Computed values

1. Y$_8$Ti [I4/mmm, tetragonal]: r2SCAN volume 31 Å³ per atom
2. CsTlF2 [C2/m], (001) surface, 5.4 Å film: r2SCAN surface energy 0.2 J/m²
3. Ca$_2$V$_2$O$_7$(110) [C2/m, monoclinic], film 16.7 angstroms in thickness: PBEsol+U electron affinity 3.0 eV
4. TaW$_7$ [Pm$\bar{3}$, cubic]: BEEF-vdW energy of formation 0.1 eV per atom